{"compound": "wurtzite MgTe", "space_group": "P63mc", "system": "-3.6% biaxial strain in the (0001) plane", "method": "PBEsol", "ε_s": 7.8, "experiment": "unstrained MgTe (β, wurtzite, P63mc): static permittivity = 6.1"}
{"compound": "ZrO₂", "space_group": "P4₂/nmc", "system": "at 6 gigapascals", "method": "r2SCAN", "ε_s": 39.4, "experiment": "ZrO2 (tetragonal, P42/nmc) at ambient pressure: static permittivity = 26 (ceramic, 298 K, at 100 kHz)"}
{"compound": "Ba₂TiSnO₆", "space_group": "Fm-3m", "system": "+2.4% (001) biaxial strain", "method": "PBEsol", "remark": "doubtful", "ε_s": 49.1}
{"compound": "MgZnO₂", "space_group": "P3m1", "system": "under biaxial strain of -3% in the (10-10) plane, other dimensions fixed", "method": "r2SCAN", "ε_s": 12.6}
{"compound": "ScInAl₂N₄", "space_group": "I-4", "system": "+2.4% [001] uniaxial strain", "method": "PBEsol", "ε_s": 10.9}
{"compound": "Cu₂InAlO₄", "space_group": "P-3m1", "system": "at the lattice parameters of Cu₂GaAlO₄", "method": "PBE", "ε_s": 9.1}
{"compound": "Cu2CN2", "space_group": "I4/mmm", "system": "-2.25% biaxial strain in the (100) plane, other dimensions held", "method": "PBEsol", "ε_s": 13.0}
{"compound": "GeHf₂O₆", "space_group": "C222", "system": "+1% (100) biaxial strain", "method": "PBE", "ε_s": 4.9}